DFT results

compound, space group, functional, remark, calculated energy gap [eV]
CsLiHfS3, Cmcm, DFT (r2SCAN), -, 1.9
ReAl12, #204, DFT (r2SCAN), -, 0.0
RbAg2MoBr8, #2, hybrid DFT (HSE06), -, 0.0
NaDyNiWO6, P21, hybrid DFT (HSE06), 4f levels left out, 4.4
C6H10N2O2, #2, hybrid DFT (HSE06), -, 5.9
C2H8N4O4Se, #2, r2SCAN+rVV10, -, 4.7
ZnNiF4, #65, GW (G0W0@r2SCAN), -, 6.9
VMoN2, P63/mmc, hybrid DFT (HSE06), -, 0.0
ordered MgSe0.8S0.2, #71, GW (G0W0@r2SCAN), -, 3.6
Cu2P7, #12, hybrid DFT (HSE06), -, 1.3
YInI6, #5, r2SCAN+rVV10, -, 1.9
SrSn2Se3, #164, hybrid DFT (HSE06), -, 0.8